Computed values

r²SCAN+rVV10 run on IrTiO4 (I41md, #109), (110)-oriented surface, 9.3 Å film finished: theoretical E_g (direct) = 0.204 eV
rVV10 run on SnCu2Cl6 (R3, #146), 2D sheet, 4 layers (remark: doubtful: the gap is so narrow that the bands may be inverted) finished: electron band mass = 0.26 mₑ
SOGGA11 run on Mo5NbTi2 (I4/mmm, #139), neutral Nb_Mo (next to 8 Mo), 32-atom cell, from the pure elements (remark: doubtful: it includes the strain energy of another functional's geometry) finished: energy of formation = 0.01 eV
DFT-HSE06 run on AlWTi2 (Fm-3m, #225), Hf_Ti, 1 in 16 finished: near-Fermi-level density of states (DOS, window half-width ≈ 0.4 eV) = 0.502 states/eV per atom
DFT (LDA) run on Mg3CuAl3Ge2 (P31m), neutral Mg interstitial, 27-atom cell finished: near-Fermi-level density of states (DOS, window half-width ≈ 0.4 eV) = 0.266 states/eV per atom
r²SCAN+D3(BJ)-ATM run on CuIrRu (P4/nmm, #129), (100)-oriented surface, 10.7 Å film finished: surface energy σ = 3.00 J m-2
SOGGA run on Pd2Ti (I4/mmm, #139), Cd_Ti, 20% Cd finished: near-Fermi-level density of states (DOS, window half-width ≈ 0.4 eV) = 0.653 states/eV per atom
DFT-r2SCAN run on CrCa2N3 (P-1, #2), (100)-oriented surface, 4.7 Å film finished: electron affinity χ = 1.81 eV
AM05 run on In4Mg4Ba5 (C2/m, #12) finished: near-Fermi-level density of states (DOS, window half-width ≈ 0.4 eV) = 0.811 states/eV per atom
r²SCAN+rVV10 run on Au8Ni4Ba (I4/mmm, #139) finished: near-Fermi-level density of states (DOS, window half-width ≈ 0.4 eV) = 0.751 states/eV per atom
DFT-r2SCAN run on Pt3TiSe8 (P-3m1, #164), neutral Ti_Pt (site 2 of 2), 36-atom cell, from the pure elements (remark: doubtful: it includes the strain energy of another functional's geometry) finished: energy of formation = -1.81 eV
DFT-HSE06 run on Tl6SePo2 (C2/m, #12), (100)-oriented surface, 8.9 Å film finished: theoretical bandgap energy = 0.00 eV
DFT-HSE06 run on BaBi3 (Pm-3m), Sb substituting for Bi, 1 in 24 (remark: doubtful: it includes the strain energy of another functional's geometry) finished: energy of substitution = 0.10 eV
MEAM (force field) run on Al5Ni2Ti (I4/mmm, #139), (100)-oriented surface, 7.8 Å film finished: surface energy σ = 1.48 J m-2
DFT-PBEsol run on HgAg2GeSOTe2 (P1, #1) finished: B_0 = 52 GPa
TM run on NiIrY2 (P21/m, #11), (010)-oriented surface, 8.1 Å film finished: vacuum work function = 3.45 eV